First-principles data

tetragonal Rb3TlF6 in #139 by r2SCAN shifted to the HSE06 gap -> direct absorption onset at α = 1 μm⁻¹ 5.87 eV, calculated excess of the optical onset over the energy gap 0.94 eV, direct absorption onset at α = 10 μm⁻¹ 6.14 eV, α at 589 nm (direct transitions only) 0.00 per μm, ideal solar cell efficiency for a 0.5 μm thick absorber with direct absorption only 0.0 %